Computed values

## gas-phase abstraction Ru(CH3)Cp(CO)2 + O → Ru(CH2)Cp(CO)2 + OH
ωB97X-D3(BJ) results
Hirshfeld charge q(Ru) in the first product: 0.33 e
distance between the newly bonded O and H atoms in the second product: 0.98 angstrom
Mayer bond index for the O-H bond formed in the second product: 0.99
Hirshfeld charge of the oxygen atom in the second product: -0.17 e

## the gas-phase abstraction Ru(CH2CHCHCH2)(PhEt) + NH2 → Ru(cyclo[C(CH2CH2)CHCHCHCHCH])(CH2CHCHCH2) + NH3, PhEt: ethylbenzene
ωB97X-D3(BJ) results
Hirshfeld charge q(Ru) in the first product: 0.32 e
distance between the newly bonded N and H atoms in the second product: 1.01 angstrom
Mayer bond index for the N-H bond formed in the second product: 1.00
Hirshfeld charge of the nitrogen atom in the second product: -0.33 e